Simulation summary

## PbBeO2 in Pca21
r²SCAN+rVV10 results
E_f: -2.0 eV/atom

## filled skutterudite LaOs4P12 in Im-3
GGA-PBE results
density: 7.83 g/cc
ΔE vs. competing phases: -24 meV per atom
cohesive energy Ec: 5.33 eV/atom
density of states at the Fermi level: 0.32 per eV per atom